{"formula": "orthorhombic La₂RhSn₄", "sg": "Amm2", "xc": "r2SCAN", "line resistivity at 8 nm linewidth and 300 K (square cross-section, r2SCAN) [uOhm cm]": 72.9}
{"formula": "tetragonal CaH₄Y", "sg": "P4/mmm", "xc": "r2SCAN", "line resistivity at 8 nm linewidth and 300 K (square cross-section, r2SCAN) [uOhm cm]": 39.3}
{"formula": "tetragonal H₂Li₂PdPt", "sg": "P4/mmm", "xc": "r2SCAN", "line resistivity at 8 nm linewidth and 300 K (square cross-section, r2SCAN) [uOhm cm]": 5.2}
{"formula": "BaNi2P2", "sg": "I4/mmm", "xc": "r2SCAN", "line resistivity at 8 nm linewidth and 300 K (square cross-section, r2SCAN) [uOhm cm]": 33.8}